Simulation summary

Q: What does r²SCAN+rVV10 give for a surface O atom (bonded to H and 2 Al, and to Si of the adsorbate; donating 2 H bonds to O; 0.1 Å above the adsorbate-free surface's top heavy atom) beside intact adsorbed SiF2 on hydroxylated α-Al₂O₃(0001) (15.3 bridging OH/nm²) (0.73 nm⁻² coverage)?
A: The interatomic distance between bonded O and H atoms is 1.00 Å, the minimum bond distance r_min(O–Al) is 1.91 Å, the largest bond length d(O–Al) is 2.19 Å, the oxygen–silicon bond distance to the adsorbate is 1.85 Å and the shortest donated H···O hydrogen-bond length is 1.88 Å.

Task: estimate the PBEsol result for a single Cu adatom on Ir-substituted W(110) (Ir in 1/4 of the top layer) (remark: the same calculation in r2SCAN+rVV10 missed its lab check on metal adatoms; the added element's arrangement is assumed).
Answer: E_ads (vs. isolated atom, negative = bound) -3.865 eV

Q: What does rev-vdW-DF2 give for solid Cu(C7H10F6NO)2 (C7H10F6NO has SMILES CNC(C)CC([O-])(C(F)(F)F)C(F)(F)F) (P2/c phase, molecular solid, 2 formula units in each primitive cell) (remark: this method missed its lab check on differences between like compounds; probably too high, as the crystal has no thermal expansion or disorder)?
A: The molar sublimation entropy Δ_subS_m(298 K, 1 bar) is 218 J/(mol K).

Task: estimate the ωB97X-D3(BJ) result for the gas-phase reaction Al(CH3CH(CH3)O)(CH3)2 + cyclo[OSiH2OSiH2OSiH2OSiH2] → Al(OSiH2OSiH2OSiH2OSiH2OCH(CH3)2)(CH3)2 (second reactant: a molecular model of a siloxane ring of four Si; surface modeled: silica) (remark: the new group bends back onto the metal, which a surface may not allow; the bond is only partly broken in the product).
Answer: ΔS_rxn at 298 K and 1 bar -223.9 J/(mol K) and ZPE contribution to the enthalpy of reaction 10.6 kJ/mol